PBE+D3(BJ) run on MgCdZn2Te4 [P3m1], 2 + 2 superlattice (remark: doubtful: it includes the strain energy of another functional's geometry) finished: formation enthalpy = -0.4 eV per atom
DFT-PBEsol run on Bi2AlRuO6 [R3], 1 + 1 superlattice (remark: doubtful: it includes the strain energy of another functional's geometry) finished: formation enthalpy = -1.5 eV per atom
AM05 run on Au6Rb2P2IBr [P3m1], 2 + 2 superlattice finished: formation enthalpy = -0.2 eV per atom
MACE-MPA-0 (machine-learned potential) run on Y2Ca2RbCsTe6 [Amm2], 1 + 1 superlattice finished: formation enthalpy = -1.4 eV per atom
PET-OMAD-S (machine-learned potential) run on In2AlBN4 [P3m1], 2 + 2 superlattice finished: formation enthalpy = -0.3 eV per atom
DFT-PBE run on cubic Laves phase Fe2Zr (remark: doubtful: it includes the strain energy of another functional's geometry) finished: formation enthalpy = -0.3 eV per atom [observed: formation enthalpy = -75 kJ/mol, or -0.26 eV/atom]
PBEsol+D3(BJ) run on ordered KCl0.5I0.5 [R-3m] finished: formation enthalpy = -2.0 eV per atom
optB88-vdW run on ZrHfSO [P-6m2], 2 + 2 superlattice finished: formation enthalpy = -2.1 eV per atom
PBE+D3(BJ) run on WNbSeSTe2 [P3m1], 1 + 1 superlattice finished: formation enthalpy = -0.5 eV per atom
PET-OMAD-S (machine-learned potential) run on V4C2AsP [P-6m2], 1 + 1 superlattice finished: formation enthalpy = -0.7 eV per atom
DFT (LDA) run on NiClBr, sheet finished: formation enthalpy = -0.7 eV per atom
DFT-r2SCAN run on InAl2As2Bi [P3m1] finished: formation enthalpy = -0.3 eV per atom
PET-OMAD-S (machine-learned potential) run on NbZrCN [P4mm], 2 + 2 superlattice finished: formation enthalpy = -1.2 eV per atom
MACE-MPA-0 (machine-learned potential) run on ScInO3 [P-3m1], 2 + 2 superlattice finished: formation enthalpy = -2.5 eV per atom
DFT-PBE run on PbSb2Te4, two-dimensional (2D) nanosheet (remark: doubtful: it includes the strain energy of another functional's geometry) finished: formation enthalpy = -0.2 eV per atom
PET-OMAD-S (machine-learned potential) run on TaNbPb2S4 [P-3m1], 2 + 2 superlattice finished: formation enthalpy = -1.0 eV per atom